Task: estimate the SevenNet-l3i5 (machine-learned potential) result for TiNb2Ru4Al (R-3m) (R-3m order with 50% unlike pairs).
Answer: energy per atom referenced to the R-3m-ordered phase with 100% unlike pairs 52.74 meV/atom